A random alloy of (Cu0.75In0.25)2O in Pn-3m was studied in r2SCAN (remark: The cell didn't keep the structure that is given, since its atoms moved up to 1.4 Å from their sites, so its values are those of a distorted form), where its E_form equals -0.50 eV per atom. The (110) surface of Zn4P6N12Te in I-43m (ending in half a plane of P over 2 N) was studied in r2SCAN, where its energy of filled surface states above the top of the valence band equals 0.83 eV, its offset of the empty surface band minimum below the bulk CBM equals 3.46 eV and its direction-averaged surface stress (tensile positive) equals 2.6 N/m. Within r2SCAN with HSE06 band edges, the boron vacancy in Pb2B2O5 in P1 (Wyckoff 1a (0.49, 0.86, 0.39), at the chemical potential limit that most favors the defect) (remark: further charges may be stable) is found to have a ΔEf(q = +2) with the Fermi energy at the VBM of 1.37 eV, a ΔEf(q = +1) with the Fermi energy at the VBM of 1.94 eV, a ΔEf(q = 0) with the Fermi energy at the VBM of 3.65 eV, a ΔEf(q = -1) with the Fermi energy at the VBM of 4.86 eV and a ΔEf(q = -3) with the Fermi energy at the VBM of 8.08 eV. Within r2SCAN with HSE06 band edges, chlorine substituting for oxygen in MgTi2O2(PO4)2 in P2_1/c (4e (0.23, 0.16, 1.0), under optimal growth conditions for forming this defect) (remark: further charges may be stable) is found to have a defect formation energy E^f for a mid-gap Fermi level of -0.45 eV. Within r2SCAN+U, a (001) slab of CsBa2Cr2F11 in I4/mmm (terminated by half a plane of CsF over Cr, from the bulk band edges) is found to have a conduction band minimum below the vacuum level of 1.87 eV. Within r2SCAN, Ti6C5 in C2/m is found to have a calculated band gap of 0.00 eV. The neutral bismuth vacancy in NiBi3 in Pnma (Bi-rich chemical potential, lattice site 4c, frac. coords. [0.38, 0.25, 0.08]) was studied in r2SCAN+rVV10, where its ΔEf equals 0.29 eV. Within r2SCAN, a (001) slab of BaZn2Al2 in I4/mmm (terminated by half a plane of Ba over Zn) is found to have a surface energy per unit area of 0.97 J/m^2. Within r2SCAN, a (100) slab of G-phase Ti6Ni7Al16 (terminated by 4 Al over Ti4Ni3) is found to have a vacuum work function of 4.25 eV. Within r2SCAN+rVV10 with HSE06 band edges, the sulfur vacancy in 3R-molybdenum disulfide (3a position with (x, y, z) = (0, 0, 0.42)) is found to have a no. of unpaired e⁻ (charge 0) of 0.00 and a no. of unpaired e⁻ (charge -1) of 1. Within r2SCAN+rVV10, a (001) slab of TeSe in I4/mmm (terminated by Se over Te) is found to have a surface energy per unit area of 0.26 J/m^2. Within HSE06, a (101) slab of Cu2InGaTe4 in I-42m (terminated by half a plane of In over Te, from the bulk band edges) is found to have a conduction band minimum below the vacuum level of 4.39 eV. Within r2SCAN with HSE06 band edges, fluorine substituting for oxygen in silica in Cc (4a position with (x, y, z) = (0.44, 0.44, 0.02)) is found to have a luminescence band width at 300 K for capture of a hole by the defect with charge 0 of 1.07 eV. The (110) surface of Eu3Al2As4 in C2/c (ending in AlAs over Eu) was studied in r2SCAN+rVV10, where its vacuum work function equals 2.99 eV. The neutral nitrogen vacancy in Ti5CN4 in R-3m (N-rich chemical potential, lattice site 6c, frac. coords. [0, 0, 0.1]) was studied in r2SCAN, where its ΔEf equals 2.94 eV. Within RPA+ on r2SCAN's orbitals, interstitial nitrogen diffusion in rutile germanium dioxide (1+ charge state) (remark: this method missed its lab check) is found to have a three-dimensional diffusion barrier of 0.82 eV.